Simulation summary

r2SCAN+U+rVV10 shifted to the HSE06 gap run on Cs3CoBr5 in I4/mcm finished: direct absorption onset at α = 1 μm⁻¹ = 4.13 eV, computed blueshift of the absorption onset from the bandgap = 0.08 eV, direct absorption onset at α = 10 μm⁻¹ = 5.12 eV, α_direct at λ = 589 nm = 0.00 per μm, maximum theoretical PV efficiency for a 0.5-micrometer-thick absorber (direct absorption only) = 0.0 %
r2SCAN+rVV10 shifted to the HSE06 gap run on TlAg2YBr6 in R3 finished: direct absorption onset at α = 1 μm⁻¹ = 4.18 eV, computed blueshift of the absorption onset from the bandgap = 0.63 eV, direct absorption onset at α = 10 μm⁻¹ = 4.37 eV, α_direct at λ = 589 nm = 0.00 per μm, maximum theoretical PV efficiency for a 0.5-micrometer-thick absorber (direct absorption only) = 0.1 %
r2SCAN shifted to the HSE06 gap with spin–orbit coupling run on MgCdI4 in R-3m finished: direct absorption onset at α = 1 μm⁻¹ = 3.86 eV, computed blueshift of the absorption onset from the bandgap = 0.84 eV, direct absorption onset at α = 10 μm⁻¹ = 4.24 eV, α_direct at λ = 589 nm = 0.00 per μm, maximum theoretical PV efficiency for a 0.5-micrometer-thick absorber (direct absorption only) = 0.3 %
r2SCAN shifted to the HSE06 gap run on Na2LiIrH6 in P-3m1 finished: direct absorption onset at α = 1 μm⁻¹ = 5.00 eV, computed blueshift of the absorption onset from the bandgap = 0.42 eV, direct absorption onset at α = 10 μm⁻¹ = 6.16 eV, α_direct at λ = 589 nm = 0.00 per μm, maximum theoretical PV efficiency for a 0.5-micrometer-thick absorber (direct absorption only) = 0.0 %
r2SCAN+U shifted to the HSE06 gap run on BaDy2CoO5 in Immm (remark: 4f levels left out) finished: direct absorption onset at α = 1 μm⁻¹ = 3.89 eV, computed blueshift of the absorption onset from the bandgap = 0.70 eV, direct absorption onset at α = 10 μm⁻¹ = 5.19 eV, α_direct at λ = 589 nm = 0.00 per μm, maximum theoretical PV efficiency for a 0.5-micrometer-thick absorber (direct absorption only) = 0.3 %
r2SCAN shifted to the HSE06 gap with spin–orbit coupling run on C8H26Br6O4S4Te in P-1 finished: direct absorption onset at α = 1 μm⁻¹ = 3.11 eV, computed blueshift of the absorption onset from the bandgap = 0.02 eV, direct absorption onset at α = 10 μm⁻¹ = 3.11 eV, α_direct at λ = 589 nm = 0.00 per μm, maximum theoretical PV efficiency for a 0.5-micrometer-thick absorber (direct absorption only) = 3.3 %
r2SCAN+rVV10 shifted to the HSE06 gap run on Te2SO7 in Pmn21 finished: direct absorption onset at α = 1 μm⁻¹ = 4.60 eV, computed blueshift of the absorption onset from the bandgap = 0.15 eV, direct absorption onset at α = 10 μm⁻¹ = 4.84 eV, α_direct at λ = 589 nm = 0.00 per μm, maximum theoretical PV efficiency for a 0.5-micrometer-thick absorber (direct absorption only) = 0.0 %
r2SCAN+rVV10 shifted to the HSE06 gap run on NH4AlF4 in P42/mbc finished: direct absorption onset at α = 1 μm⁻¹ = 9.89 eV, computed blueshift of the absorption onset from the bandgap = 0.44 eV, direct absorption onset at α = 10 μm⁻¹ = 10.43 eV, α_direct at λ = 589 nm = 0.00 per μm, maximum theoretical PV efficiency for a 0.5-micrometer-thick absorber (direct absorption only) = 0.0 %
r2SCAN+rVV10 shifted to the HSE06 gap run on C16H11F3O in P-1 finished: direct absorption onset at α = 1 μm⁻¹ = 3.36 eV, computed blueshift of the absorption onset from the bandgap = 0.00 eV, direct absorption onset at α = 10 μm⁻¹ = 3.37 eV, α_direct at λ = 589 nm = 0.00 per μm, maximum theoretical PV efficiency for a 0.5-micrometer-thick absorber (direct absorption only) = 1.9 %
r2SCAN shifted to the HSE06 gap run on KNa2HfF8 in P2/m finished: direct absorption onset at α = 1 μm⁻¹ = 4.23 eV, computed blueshift of the absorption onset from the bandgap = 0.00 eV, direct absorption onset at α = 10 μm⁻¹ = 4.51 eV, α_direct at λ = 589 nm = 0.00 per μm, maximum theoretical PV efficiency for a 0.5-micrometer-thick absorber (direct absorption only) = 0.0 %
r2SCAN shifted to the HSE06 gap run on Nd3BiO4Cl4 in Pmm2 (remark: 4f levels left out) finished: direct absorption onset at α = 1 μm⁻¹ = 5.03 eV, computed blueshift of the absorption onset from the bandgap = 0.10 eV, direct absorption onset at α = 10 μm⁻¹ = 5.72 eV, α_direct at λ = 589 nm = 0.00 per μm, maximum theoretical PV efficiency for a 0.5-micrometer-thick absorber (direct absorption only) = 0.0 %
r2SCAN+rVV10 shifted to the HSE06 gap run on Rb4H2ClF in P2/m finished: direct absorption onset at α = 1 μm⁻¹ = 4.93 eV, computed blueshift of the absorption onset from the bandgap = 0.68 eV, direct absorption onset at α = 10 μm⁻¹ = 5.07 eV, α_direct at λ = 589 nm = 0.00 per μm, maximum theoretical PV efficiency for a 0.5-micrometer-thick absorber (direct absorption only) = 0.0 %
r2SCAN shifted to the HSE06 gap run on Tb2O3 in P-3m1 (remark: 4f levels left out) finished: direct absorption onset at α = 1 μm⁻¹ = 5.98 eV, computed blueshift of the absorption onset from the bandgap = 0.32 eV, direct absorption onset at α = 10 μm⁻¹ = 6.19 eV, α_direct at λ = 589 nm = 0.00 per μm, maximum theoretical PV efficiency for a 0.5-micrometer-thick absorber (direct absorption only) = 0.0 %
r2SCAN+U+rVV10 shifted to the HSE06 gap run on monoclinic MnSO3·3H2O finished: direct absorption onset at α = 1 μm⁻¹ = 6.30 eV, computed blueshift of the absorption onset from the bandgap = 0.08 eV, direct absorption onset at α = 10 μm⁻¹ = 6.95 eV, α_direct at λ = 589 nm = 0.00 per μm, maximum theoretical PV efficiency for a 0.5-micrometer-thick absorber (direct absorption only) = 0.0 %
r2SCAN shifted to the HSE06 gap run on Na2BiScO4 in P2/m finished: direct absorption onset at α = 1 μm⁻¹ = 3.52 eV, computed blueshift of the absorption onset from the bandgap = 0.36 eV, direct absorption onset at α = 10 μm⁻¹ = 4.20 eV, α_direct at λ = 589 nm = 0.00 per μm, maximum theoretical PV efficiency for a 0.5-micrometer-thick absorber (direct absorption only) = 1.1 %
r2SCAN shifted to the HSE06 gap run on Sr2CeZrO6 in P21/c finished: direct absorption onset at α = 1 μm⁻¹ = 4.62 eV, computed blueshift of the absorption onset from the bandgap = 0.28 eV, direct absorption onset at α = 10 μm⁻¹ = 4.69 eV, α_direct at λ = 589 nm = 0.00 per μm, maximum theoretical PV efficiency for a 0.5-micrometer-thick absorber (direct absorption only) = 0.0 %
r2SCAN+rVV10 shifted to the HSE06 gap run on C12H14CdI2N2 in C2/c finished: direct absorption onset at α = 1 μm⁻¹ = 4.66 eV, computed blueshift of the absorption onset from the bandgap = 0.34 eV, direct absorption onset at α = 10 μm⁻¹ = 4.75 eV, α_direct at λ = 589 nm = 0.00 per μm, maximum theoretical PV efficiency for a 0.5-micrometer-thick absorber (direct absorption only) = 0.0 %
r2SCAN shifted to the HSE06 gap run on RaFe2OS2 in Pmmn finished: direct absorption onset at α = 1 μm⁻¹ = 3.09 eV, computed blueshift of the absorption onset from the bandgap = 0.12 eV, direct absorption onset at α = 10 μm⁻¹ = 3.30 eV, α_direct at λ = 589 nm = 0.00 per μm, maximum theoretical PV efficiency for a 0.5-micrometer-thick absorber (direct absorption only) = 3.5 %
r2SCAN shifted to the HSE06 gap run on CsPTeO5 in P-1 finished: direct absorption onset at α = 1 μm⁻¹ = 5.48 eV, computed blueshift of the absorption onset from the bandgap = 0.15 eV, direct absorption onset at α = 10 μm⁻¹ = 5.62 eV, α_direct at λ = 589 nm = 0.00 per μm, maximum theoretical PV efficiency for a 0.5-micrometer-thick absorber (direct absorption only) = 0.0 %
r2SCAN+rVV10 shifted to the HSE06 gap run on RbMgScSe3 in P21/m finished: direct absorption onset at α = 1 μm⁻¹ = 3.20 eV, computed blueshift of the absorption onset from the bandgap = 0.44 eV, direct absorption onset at α = 10 μm⁻¹ = 3.39 eV, α_direct at λ = 589 nm = 0.00 per μm, maximum theoretical PV efficiency for a 0.5-micrometer-thick absorber (direct absorption only) = 2.5 %
r2SCAN+rVV10 shifted to the HSE06 gap run on C10H24Mn2O14 in P-1 finished: direct absorption onset at α = 1 μm⁻¹ = 5.24 eV, computed blueshift of the absorption onset from the bandgap = 0.03 eV, direct absorption onset at α = 10 μm⁻¹ = 5.86 eV, α_direct at λ = 589 nm = 0.00 per μm, maximum theoretical PV efficiency for a 0.5-micrometer-thick absorber (direct absorption only) = 0.0 %
r2SCAN+U shifted to the HSE06 gap run on CsSr2Cr2F11 in I4/mmm finished: direct absorption onset at α = 1 μm⁻¹ = 6.88 eV, computed blueshift of the absorption onset from the bandgap = 0.93 eV, direct absorption onset at α = 10 μm⁻¹ = 6.91 eV, α_direct at λ = 589 nm = 0.00 per μm, maximum theoretical PV efficiency for a 0.5-micrometer-thick absorber (direct absorption only) = 0.0 %
r2SCAN shifted to the HSE06 gap run on Gd5As2O10Br in C2/m finished: direct absorption onset at α = 1 μm⁻¹ = 4.34 eV, computed blueshift of the absorption onset from the bandgap = 0.04 eV, direct absorption onset at α = 10 μm⁻¹ = 4.52 eV, α_direct at λ = 589 nm = 0.00 per μm, maximum theoretical PV efficiency for a 0.5-micrometer-thick absorber (direct absorption only) = 0.0 %
r2SCAN+rVV10 shifted to the HSE06 gap run on C8H20N2O2Sn in Aea2 finished: direct absorption onset at α = 1 μm⁻¹ = 4.88 eV, computed blueshift of the absorption onset from the bandgap = 0.27 eV, direct absorption onset at α = 10 μm⁻¹ = 4.92 eV, α_direct at λ = 589 nm = 0.00 per μm, maximum theoretical PV efficiency for a 0.5-micrometer-thick absorber (direct absorption only) = 0.0 %
r2SCAN+rVV10 shifted to the HSE06 gap run on Na2TlPuBr6 in R3 finished: direct absorption onset at α = 1 μm⁻¹ = 4.58 eV, computed blueshift of the absorption onset from the bandgap = 1.28 eV, direct absorption onset at α = 10 μm⁻¹ = 5.74 eV, α_direct at λ = 589 nm = 0.00 per μm, maximum theoretical PV efficiency for a 0.5-micrometer-thick absorber (direct absorption only) = 0.5 %
r2SCAN+rVV10 shifted to the HSE06 gap run on Rb5Cl2F3 in C2/m finished: direct absorption onset at α = 1 μm⁻¹ = 6.68 eV, computed blueshift of the absorption onset from the bandgap = 0.11 eV, direct absorption onset at α = 10 μm⁻¹ = 7.65 eV, α_direct at λ = 589 nm = 0.00 per μm, maximum theoretical PV efficiency for a 0.5-micrometer-thick absorber (direct absorption only) = 0.0 %
r2SCAN+rVV10 shifted to the HSE06 gap run on Cs6OS2 in P21/c finished: direct absorption onset at α = 1 μm⁻¹ = 3.41 eV, computed blueshift of the absorption onset from the bandgap = 0.48 eV, direct absorption onset at α = 10 μm⁻¹ = 3.62 eV, α_direct at λ = 589 nm = 0.00 per μm, maximum theoretical PV efficiency for a 0.5-micrometer-thick absorber (direct absorption only) = 2.4 %
r2SCAN+rVV10 shifted to the HSE06 gap run on C18H13Br3N2O in P-1 finished: direct absorption onset at α = 1 μm⁻¹ = 3.35 eV, computed blueshift of the absorption onset from the bandgap = 0.07 eV, direct absorption onset at α = 10 μm⁻¹ = 3.38 eV, α_direct at λ = 589 nm = 0.00 per μm, maximum theoretical PV efficiency for a 0.5-micrometer-thick absorber (direct absorption only) = 1.7 %
r2SCAN+rVV10 shifted to the HSE06 gap run on C10H9ClN4OS in P-1 finished: direct absorption onset at α = 1 μm⁻¹ = 3.76 eV, computed blueshift of the absorption onset from the bandgap = 0.02 eV, direct absorption onset at α = 10 μm⁻¹ = 3.94 eV, α_direct at λ = 589 nm = 0.00 per μm, maximum theoretical PV efficiency for a 0.5-micrometer-thick absorber (direct absorption only) = 0.4 %
r2SCAN+rVV10 shifted to the HSE06 gap run on C6H6CeNO8S in P-1 finished: direct absorption onset at α = 1 μm⁻¹ = 2.83 eV, computed blueshift of the absorption onset from the bandgap = 0.01 eV, direct absorption onset at α = 10 μm⁻¹ = 5.46 eV, α_direct at λ = 589 nm = 0.00 per μm, maximum theoretical PV efficiency for a 0.5-micrometer-thick absorber (direct absorption only) = 3.9 %
r2SCAN+rVV10 shifted to the HSE06 gap run on C22H32CdN12O10 in P-1 finished: direct absorption onset at α = 1 μm⁻¹ = 3.85 eV, computed blueshift of the absorption onset from the bandgap = 0.03 eV, direct absorption onset at α = 10 μm⁻¹ = 4.46 eV, α_direct at λ = 589 nm = 0.00 per μm, maximum theoretical PV efficiency for a 0.5-micrometer-thick absorber (direct absorption only) = 0.1 %
r2SCAN shifted to the HSE06 gap with spin–orbit coupling run on KHg(CN)2I in Cmcm finished: direct absorption onset at α = 1 μm⁻¹ = 3.42 eV, computed blueshift of the absorption onset from the bandgap = 0.15 eV, direct absorption onset at α = 10 μm⁻¹ = 3.80 eV, α_direct at λ = 589 nm = 0.00 per μm, maximum theoretical PV efficiency for a 0.5-micrometer-thick absorber (direct absorption only) = 1.5 %